DFT (r2SCAN) predicts that an O atom (bonded to 2 In and 2 Zn; 3.13 Å from the defect) at an O vacancy (charge 0; the missing O was bonded to 4 In; nearest metals In at 1.4 Å, In at 2.0 Å, In at 2.4 Å, In at 2.5 Å and Zn at 3.3 Å) in amorphous indium zinc oxide with an atomic In:Zn ratio of 1:1 (remark: such values missed their lab check; a learned potential made the glass) has a quadrupole coupling C_Q of ¹⁷O of 2.52 MHz and a field-gradient asymmetry η of 0.89.